When tetragonal Ru₃Ta in I4/mmm is calculated with DFT (r2SCAN), the ε_2^inter(0.5 eV) is 134, the ε_2^inter(0.75 eV) is 77, the ε_2^inter(1 eV) is 63, the ε_2^inter(1.25 eV) is 41, the ε_2^inter(1.5 eV) is 37 and the ε_2^inter(2 eV) is 31.